Computed values

Formula & Symmetry & System & Method & Result \\
\hline
MgLa3Al2 & P-3m1 & (10-10) surface, 9.3 Å film & HSE06 & calculated band gap 0.00 eV \\
Nb2CN & Cmc21 & (110) surface, 8.2 Å film & r²SCAN & work function 2.86 eV \\